First-principles data

crystal & system & functional & remark & In 1s BE shift (initial state only) vs. mean In BE of the defect-free film [eV] & initial-state indium 1s core-electron binding energy minus that of the same atom without the defect [eV] \\
\hline
a-InGaZnO₄ (cooling rate 270 K/ps) & In atom (bonded to 5 O; to 6 O without the defect; 2.79 Å from the defect) at interstitial H (charge +1; as a hydroxyl; nearest metals Ga at 2.4 Å, In at 2.6 Å, In at 2.8 Å, Zn at 2.9 Å and Ga at 3.1 Å) & r²SCAN & not checked against measurements; a learned potential made the glass; without the cell's charged background, about 0.2 eV higher per unit of positive charge; with the core hole its sign may differ & 0.05 & 0.21 \\